Calculated properties

## alpha-Ti (P63/mmc)
SevenNet-l3i5 (machine-learned potential) results
remark: without LO-TO splitting
ω_max(Γ): 111 1/cm